{"formula": "trigonal CuAg2Pt3", "sg": "P-3m1, #164", "case": "+2% axial strain in the [11-20] direction", "xc": "HSE12s", "calculated band gap [eV]": 0.00}
{"formula": "monoclinic MoVSi3Ge", "sg": "Cm, #8", "case": "biaxial ε_∥ = +3%, (100) plane", "xc": "r²SCAN", "calculated band gap [eV]": 0.00}
{"formula": "rhombohedral WY6O12", "sg": "R-3, #148", "case": "biaxial ε_∥ = +1.5%, (11-20) plane", "xc": "HSE", "calculated band gap [eV]": 4.59}
{"formula": "rhombohedral Ba4As2HBr", "sg": "R-3m, #166", "xc": "LDA (VWN)", "calculated band gap [eV]": 1.14}
{"formula": "tetragonal Au3Zr2Mg", "sg": "P4/mmm, #123", "xc": "HSE", "calculated band gap [eV]": 0.00}
{"formula": "stannite Cu2ZnGeS4", "sg": "I-42m", "xc": "DD-RSH-CAM", "calculated band gap [eV]": 2.19, "observed": "band gap = 2.25 eV (stannite, 300 K, direct)"}
{"formula": "trigonal Ti4HfS4Se6", "sg": "P3m1, #156", "xc": "HSE06+D3(BJ)", "calculated band gap [eV]": 0.00}
{"formula": "rhombohedral AgScSeTe", "sg": "R-3m, #166", "case": "under 0.5 GPa", "xc": "HSE", "calculated band gap [eV]": 1.74}
{"formula": "MgRuIrGe", "sg": "F-43m", "xc": "HSE", "calculated band gap [eV]": 0.00}
{"formula": "orthorhombic Al3GaP3Sb", "sg": "Amm2, #38", "xc": "M05-2X", "calculated band gap [eV]": 3.02}
{"formula": "Ga2Te2S", "sg": "Cc", "xc": "DD-r²SCANH+SOC", "calculated band gap [eV]": 2.30}
{"formula": "CdZn3S3Se", "sg": "R3m", "xc": "B3PW91", "calculated band gap [eV]": 2.65}
{"formula": "La2Si2Te", "sg": "R-3m", "case": "on the lattice of La2Ge2Te", "xc": "HSEsol+SOC", "calculated band gap [eV]": 0.00}
{"formula": "trigonal Cu2AgPd3", "sg": "P-3m1, #164", "xc": "HISS", "calculated band gap [eV]": 0.00}
{"formula": "cubic HfO2", "sg": "Pa-3, #205", "case": "keeping the RuO2 lattice", "xc": "r²SCAN", "calculated band gap [eV]": 4.59, "observed": "HfO2 (phase not stated): band gap = 6.0 eV (gate dielectric)"}
{"formula": "rhombohedral SnSb2Te4", "sg": "R-3m, #166", "case": "biaxial ε_∥ = -2.4%, (0001) plane", "xc": "HISS", "calculated band gap [eV]": 0.40}
{"formula": "monoclinic AlYI4", "sg": "C2/m, #12", "xc": "HSE", "calculated band gap [eV]": 1.13}
{"formula": "orthorhombic Bi2Mg4AsPO12", "sg": "Amm2, #38", "case": "under 3 GPa", "xc": "M06-SX", "calculated band gap [eV]": 5.41}
{"formula": "monoclinic Hg4Cd2SeS5", "sg": "Cm, #8", "xc": "r²SCAN+D4", "calculated band gap [eV]": 0.35}
{"formula": "orthorhombic Pb3GeSn2S2Se4", "sg": "Amm2, #38", "xc": "r²SCAN", "calculated band gap [eV]": 0.29}
{"formula": "SnSi5P8", "sg": "Pm", "xc": "r²SCAN", "remark": "doubtful: the cells may differ in a second way, such as a distortion that only some of them made, so their differences needn't come from the stated change", "calculated band gap [eV]": 0.23}
{"formula": "orthorhombic Al3BP4", "sg": "Pmm2, #25", "xc": "PBEsol+D3(BJ)", "calculated band gap [eV]": 0.87}
{"formula": "trigonal Sc2Sn2Se5", "sg": "P-3m1, #164", "xc": "rVV10", "remark": "doubtful: the gap is so narrow that the bands may be crossed or inverted", "calculated band gap [eV]": 0.09}
{"formula": "orthorhombic In3Zn3La3Eu2Ca", "sg": "Imm2, #44", "xc": "HSE12s", "calculated band gap [eV]": 0.00}